Computed values

Q: What does vdW-DF-C09 give for a neutral lithium interstitial in monoclinic InGa₅P₆ [Pm, #6] (24 atoms per supercell, pure elements as reference) (remark: doubtful: it includes the strain energy of another functional's geometry)?
A: The formation energy E_f is 0.7 eV.

Task: estimate the OFR2 result for monoclinic V₆SiC₃ [P2₁/m, #11].
Answer: mean density of states in a window of roughly ±0.4 eV centred on E_F 0.610 states/eV per atom

Task: estimate the DFT (PBEsol) result for monoclinic strontium iron niobate (Sr₂FeNbO₆) [P2₁/c, #14] (remark: not the ground state).
Answer: lattice parameter a 5.596 Å, cell parameter along the b axis 5.584 Å and length of lattice vector c 9.674 Å

Q: What does r2SCAN meta-GGA give for hexagonal LaZnSn [P6₃/mmc, #194]?
A: The mean density of states in a window of roughly ±0.4 eV centred on E_F is 0.221 states/eV per atom.

Q: What does DFT (PBEsol) give for Co substituting for Al (next to 1 N) in In6Al2N5P3 [P1] (1 in 4) (remark: doubtful: it relaxed to a cell whose proportions differ from the given one's by over 8%)?
A: The substitution energy E_sub is 1.8 eV.

Q: What does r2SCAN+D4 give for the (100) surface of CsNaTe [P4/nmm] (5.2 Å film) (remark: doubtful: it includes the strain energy of another functional's geometry)?
A: The specific surface energy is 0.3 J/m2.

Task: estimate the DFT (PBEsol) result for Ca2Ir2InSn3 [Cm].
Answer: Debye temperature from elastic constants 257.7 K

Task: estimate the r2SCAN+SOC result for LaPd2Ga [R-3m].
Answer: calculated E_g 0.0 eV

Q: What does HSE06 hybrid DFT give for monoclinic Y₆Ge₂BiTe₃ [C2/m, #12]?
A: The mean density of states in a window of roughly ±0.4 eV centred on E_F is 0.203 states/eV per atom.

Task: estimate the vdW-DF-cx result for cadmium at the germanium position in tetragonal germanium diselenide (GeSe₂) [I4̄2d, #122] (site fraction 1/16).
Answer: calculated largest gap near E_F 1.476 eV and calculated HOMO-LUMO gap 0.000 eV
Experimentally, undoped GeSe2 (amorphous) has an optical gap of 2.2 eV (optical absorption).

Task: estimate the HSEsol result for the (112̄0) surface plane of rhombohedral CoPdGe₂Si₂ [R3m, #160] (4.0 Å thin film).
Answer: mean density of states in a window of roughly ±0.2 eV centred on E_F 0.258 states/eV per atom

Task: estimate the HISS result for Ag substituting for Cu in Pt7Cu2 [P-31m] (1 in 6).
Answer: mean density of states in a window of roughly ±0.4 eV centred on E_F 0.597 states/eV per atom

Task: estimate the rMS-RPBEl result for the (100) surface plane of orthorhombic AuCu₅ [Cmmm, #65] (3.7 Å thin film) (remark: doubtful: it includes the strain energy of another functional's geometry).
Answer: specific surface energy 1.5 J/m2

Task: estimate the DFT (PBEsol) result for Cu substituting for Pd (site 3 of 4) in Pd9NiIn2 [P4/mmm] (1 in 18).
Answer: mean density of states in a window of roughly ±0.4 eV centred on E_F 1.016 states/eV per atom

Task: estimate the DFT (PBEsol) result for a neutral manganese vacancy in tetragonal Cs₂MnF₂Cl₄ [I4/mmm, #139] (36 atoms per supercell, pure elements as reference) (remark: doubtful: the cell's symmetry or starting geometry may have kept it from a lower structure).
Answer: formation energy E_f 10.6 eV

Q: What does AK13 give for neutral antisite phosphorus on the boron sublattice in orthorhombic Al₃BP₂As₂ [Pmm2, #25] (simulation box of 72 atoms)?
A: The calculated largest gap near E_F is 0.486 eV and the calculated HOMO-LUMO gap is 0.000 eV.

Task: estimate the DD-RSH-CAM result for a neutral S interstitial in CdZnS2 [P-4m2] (32-atom cell).
Answer: calculated largest gap near E_F 2.752 eV and calculated HOMO-LUMO gap 2.752 eV

Q: What does HSE06 hybrid DFT give for a neutral oxygen interstitial in triclinic LaPdAl₁₁ [P1̄, #2] (26 atoms per supercell, pure elements as reference) (remark: doubtful: it includes the strain energy of another functional's geometry)?
A: The formation energy E_f is -3.8 eV.

Task: estimate the DFT-LDA result for orthorhombic calcium zirconate (CaZrO₃) [Cmcm, #63] (remark: doubtful: it includes the strain energy of another functional's geometry).
Answer: formation energy from the elements -3.7 eV per atom
As measured, CaZrO3 (perovskite, Pnma) has a formation enthalpy of -1766.9 kJ/mol (298.15 K).

Q: What does HSE06+D3(BJ) give for orthorhombic Au₂BrI [Cmme, #67]?
A: The calculated largest gap near E_F is 2.322 eV and the calculated HOMO-LUMO gap is 2.322 eV.

Q: What does BLYP give for trigonal Cs₂LiCrBr₆ [P3̄m1, #164] (remark: doubtful)?
A: The orientationally averaged effective hole mass (harmonic average) is 3.374 m_0.

Q: What does PET-OMAD-S (machine-learned potential) give for neutral antisite mercury on the thallium sublattice in monoclinic Tl₂Hg₃Se₄ [C2/c, #15] (36 atoms per supercell, pure elements as reference)?
A: The formation energy E_f is 1.0 eV.

Task: estimate the DFT (PBEsol) result for the (001) surface plane of tetragonal Ca₃Y [P4/nmm, #129] (21.5 Å thin film).
Answer: vacuum work function 2.8 eV

Task: estimate the HSE06 hybrid DFT result for the (010) surface plane of orthorhombic Pb₄SnSe₂Te₃ [Imm2, #44] (9.5 Å thin film).
Answer: specific surface energy 0.2 J/m2

Task: estimate the optB88-vdW result for monoclinic YInCu₂Sn₂S₆ [C2, #5].
Answer: formation energy from the elements -0.9 eV per atom

Q: What does HSE06 hybrid DFT give for CoP2O7 [C2]?
A: The calculated largest gap near E_F is 0.528 eV, the calculated HOMO-LUMO gap is 0.528 eV and the maximum local spin moment is 3.341 Bohr magnetons.

Q: What does r2SCAN+D3(BJ) give for monoclinic Sr₂ZnAl₃ [Cm, #8]?
A: The formation energy from the elements is -0.3 eV per atom.

Task: estimate the r2SCAN+D3(BJ) result for Ta substituting for Nb (site 1 of 2) in Hf2ZrNb2S10 [P3m1] (1 in 6).
Answer: substitution energy E_sub -0.1 eV

Q: What does SOGGA11 give for scandium at the germanium position in tetragonal germanium disulfide (GeS₂) [P4₂/nmc, #137] (site fraction 1/8) (remark: doubtful: the moment doesn't fit the electron count, so bands are partly filled on this k-mesh)?
A: The calculated largest gap near E_F is 1.299 eV and the calculated HOMO-LUMO gap is 0.000 eV.
Measurements on undoped GeS2 (phase not stated) find a band gap of 3.4 eV.

Q: What does r2SCAN meta-GGA give for a (001) slab of AuBiTe (~10 Å thick, indexed on the ordered crystal's axes)?
A: The conduction band minimum below the vacuum level is 4.2 eV.

Q: What does r2SCAN meta-GGA give for the (101) surface plane of tetragonal Ti₂Ge [I4/mcm, #140] (7.8 Å thin film)?
A: The vacuum work function is 3.7 eV.

Task: estimate the DFT (PBEsol) result for monoclinic MnCo₂Pd₃Ni₉ [Cm, #8].
Answer: mean density of states in a window of roughly ±0.4 eV centred on E_F 1.403 states/eV per atom, DOS spin polarization near E_F -45.78 %, maximum local spin moment 3.003 Bohr magnetons and formation energy referenced to the R3m phases of CoPdNi₃ and MnPdNi₃ -8.551 meV per atom